DFT results

Compound  Symmetry  Case  Method  Remark  Result
interstitial N2 in an amorphous In–Ga–Zn oxide with atomic ratio In:Ga:Zn = 4:2:3  -  site: beside a void, form at q = 0: N2 molecule, metal bonds: none on either N, EC − EF = 0 eV, reference: N2(g)  DFT-r2SCAN  a learned potential made the glass; not checked against measurements; without dispersion; one site in one model  formation energy (charge 0) 0.87 eV
in-plane O_Se + V_Se pair in a suspended 2H-MoSe2 monolayer  -  -  rev-vdW-DF2  such values missed their lab check  transition level above valence band (0/-1) 1.33 eV; transition level below conduction band (0/-1) 0.16 eV; transition level relative to the vacuum level (0/-1) -4.20 eV
gallium nitride (GaN)  -  nearest-neighbor H_i–N_i pair, charge +1, spin 1/2, about C1 symmetry, nucleus: Ga with 4 N at 1.89 to 1.97 Å, 2.74 Å from the atom with the most spin  r2SCAN on HSE06 geometries  -  quadrupole coupling eQVzz/h of ⁶⁹Ga 44.2 MHz; net spin on the atom (in its Voronoi cell) 0.022 electrons
alpha-Al2O3  R-3c  P on O's site, net spin 0 μB at charge +1 and 1 μB at charge 0  HISS  this method missed its lab check  transition level above valence band (+1/0) 4.29 eV; transition level below conduction band (+1/0) 5.15 eV
N_O defect in a-In-Zn-O (In/Zn = 1/1)  -  net defect charge 0, nitrogen forming bonds of 1.87 and 1.89 Å to zinc and 2.11 Å to indium  DFT-r2SCAN  a learned potential made the glass  Bader charge of that N -1.11 e
CHC on the (111) surface of rhodium precovered with 4.0 CO species per nm²  -  A = 1.01 nm²  rev-vdW-DF2  this method missed its lab check on clean surfaces  formation energy (against CH4(g) and H2(g)) 2.52 eV; change in adsorption energy from the clean surface (positive if weaker) 0.07 eV
anatase TiO2 supercell of 8 formula units with 1 Sc and 1 V substituting for Ti  -  energetically most favorable arrangement found, stress-free (P-42m), referred to the ideal anatase cell with a ≤ b  DFT (LDA)  not checked against measurements  lattice constant a 3.738 Å; lattice constant b 3.738 Å; lattice constant c 9.592 Å; volume per formula unit 33.50 Å³
5-layer stack of BN in Ab Bc Ab Ca Ac stacking  -  stacking sequence read from the bottom up, capital letters denote anions  rev-vdW-DF2 with spin-orbit coupling  not checked against measurements  conduction band minimum relative to the vacuum above (at M) -1.912 eV; share of the conduction band minimum on layer 1 from the bottom 8 %; share of the conduction band minimum on layer 2 from the bottom 49 %; share of the conduction band minimum on layer 3 from the bottom 27 %; share of the conduction band minimum on layer 4 from the bottom 14 %; share of the conduction band minimum on layer 5 from the bottom 2 %
amorphous InGaZnO_x (In/Ga/Zn molar ratio 2/3/1)  -  O atom (bonded to 2 In, 1 Ga and 1 Zn; 3.98 Å from the defect) at interstitial H (charge -1; as a hydroxyl; nearest metals Ga at 2.3 Å, Ga at 2.4 Å, Ga at 2.5 Å, In at 2.5 Å and In at 2.8 Å)  DFT-r2SCAN  not checked against measurements; a learned potential made the glass; it may ionize in a larger cell; metals trap two of the electrons, and in HSE06 such forms are almost never as stable as charge +1; without the cell's charged background, about 0.2 eV higher per unit of positive charge; with the core hole its sign may differ  initial-state O 1s binding-energy shift (relative to its element's mean in the defect-free film) 0.50 eV; initial-state O 1s binding-energy shift (relative to the same atom without the defect) -0.05 eV
SiF2 adsorbate on (021)-oriented C49 TiSi2 terminated by its Si plane (lattice constants a < c < b)  -  -  RPBE//rev-vdW-DF2  the same calculation in rev-vdW-DF2 missed its lab check  adsorption energy (negative if bound) -1.52 eV; formation energy (against HF(g), SiH4(g) and H2(g)) -2.41 eV
gas-phase ligand-exchange reaction WF6 + Si2H6 → WHF5 + SiH3SiH2F  -  -  ωB97M-V//ωB97X-D3(BJ)  -  Eckart tunneling factor at the highest transition state (100 °C) 1; Eckart tunneling factor at the highest transition state (200 °C) 1; Eckart tunneling factor at the highest transition state (300 °C) 1; Eckart tunneling factor at the highest transition state (400 °C) 1
bare Ru(0001)  -  reaction HfCp(NMe2)3 → Hf(C5H5)(NMe2)2* + NMe2* (HfCp(NMe2)3 = (cyclopentadienyl)tris(dimethylamido)hafnium) at a full inhibitor layer of methanethiol (bound by MeSH → CH3S* + ½ H2; 6.3 per nm²), 1.57 nm² cell, gas at 10 Pa  transition-state theory on optB88-vdW//r2SCAN+rVV10  not checked against measurements; from a constrained structure, not a true saddle; with estimated vibrations  log10 of the rate constant of the reaction from the adsorbed state in s⁻¹ (250 °C) -28.9